Compound; Case; Functional; Remark; Energy relative to the bulk rutile (P42/mnm) phase [meV per cation]; Energy of the crystal that it was cut from relative to the bulk rutile (P42/mnm) phase [meV per cation]
suspended 10-cation-layer-thick TiO2 membrane cut parallel to the (110) plane of anatase (I41/amd); clean slab; one-shot HSE06 on r2SCAN+rVV10 orbitals and geometries; "not checked against measurements; these methods wrongly put other TiO2 phases below rutile"; 293.7; -90.5